RuRhAl2 [P4/mmm] by AM05 => average volume per atom 13.1 Å3/atom
antifluorite Mg₂C, Nb_Mg, site fraction 1/32 by PBEsol+DMFT => largest lasting magnetic moment of any d shell in the paramagnetic regime 1.107 Bohr magnetons, maximum equal-time d-shell moment 1.949 Bohr magnetons
ordered Cd₀.₂₅Zn₀.₇₅O [Pmm2], Al_Zn (site 2 of 2), site fraction 1/12 by DFT (r2SCAN) => lattice parameter along the a axis 3.289 Å, b 6.733 Å, cell parameter along the c axis 4.625 Å, avg. dopant–NN distance (4 neighbors) 1.793 Å, ΔV/V (per-atom volumes) -0.513 %
Ga₂InY₅ [I4/mcm], V_Y[0] (4-fold site), 32-atom cell, chemical potentials of the pure elements by hybrid DFT (HSE06) (remark: doubtful: it includes the strain energy of another functional's geometry) => ΔE_f 1.80 eV
epsilon-Fe2N-type W₂C by rev-vdW-DF2 => average DOS within approximately ±0.4 eV of the Fermi level 0.558 states/eV per atom
LaTi7Ni4 [Imm2], far pair by DFT (r2SCAN) => average DOS within approximately ±0.4 eV of the Fermi level 1.366 states/eV per atom, energy of the pair relative to the two isolated defects -0.437 eV
PbBrI [R-3m], Pbᵢ[0], 24-atom cell, chemical potentials of the pure elements by vdW-DF-C09 (remark: doubtful: it includes the strain energy of another functional's geometry) => ΔE_f 1.57 eV
ordered TiBr₀.₅Cl₁.₅I [Pm] by PBEsol+DMFT => largest lasting magnetic moment of any d shell in the paramagnetic regime 0.575 Bohr magnetons, maximum equal-time d-shell moment 1.461 Bohr magnetons, effective mass enhancement 1.648